optB88-vdW run on Nb₆FeAs₂(101̄0) (P6̄2m, no. 189), 18.3 Å thick finished: theoretical band gap Eg = 0.0 eV
HISS+SOC run on La₂AlSi (Amm2, no. 38) finished: theoretical band gap Eg = 0.0 eV
vdW-DF3-opt1 run on CoNiAs(110) (F4̄3m, no. 216), 5.7 Å thick finished: theoretical band gap Eg = 0.0 eV
r²SCAN+SOC run on Ta₁₀Nb₃(010) (P1̄, no. 2), 16.2 Å thick finished: theoretical band gap Eg = 0.0 eV
HSEsol+SOC run on SrAg₅In, (100)-cut slab, approximately 7 Å thick finished: theoretical band gap Eg = 0.0 eV
HSE06 run on YScPd (Pnma), (001) surface, 16.6 Å film finished: theoretical band gap Eg = 0.0 eV
rVV10 run on Re₂SSeTe₂ (P1̄, no. 2), atomically thin sheet, 1-layer finished: theoretical band gap Eg = 1.0 eV
HSE06 run on Zr₆TeSSe₁₀ (P1, no. 1) finished: theoretical band gap Eg = 0.9 eV
HSE06 run on Hf2PdH2 (I4/mmm), (101) surface, 12.2 Å film finished: theoretical band gap Eg = 0.0 eV
B3PW91 run on MgGaAlO₄ (Imma, no. 74) finished: theoretical band gap Eg = 6.0 eV
PBEsol run on La₃BiTe₂ (C2/m, no. 12) finished: theoretical band gap Eg = 0.0 eV
HSE06 run on TaSn₂(112̄0) (P6₂22, no. 180), 3.6 Å thick finished: theoretical band gap Eg = 0.0 eV
sX-LDA run on ordered Mg₀.₅Hg₀.₅I(112̄0) (R3̄m, no. 166), 10.2 Å thick finished: theoretical band gap Eg = 2.3 eV
r²SCAN run on Hf₂Co₆B, (111)-cut slab, thickness ≈ 9 Å, indices referred to the ordered cell, Ir substituted for the outermost Co finished: theoretical band gap Eg = 0.0 eV
HSEsol run on YLuO₃(0001) (R3̄, no. 148), 9.9 Å thick finished: theoretical band gap Eg = 3.6 eV
BEEF-vdW run on La₆SbTe₃S₂(010) (C2/m, no. 12), 19.6 Å thick finished: theoretical band gap Eg = 0.0 eV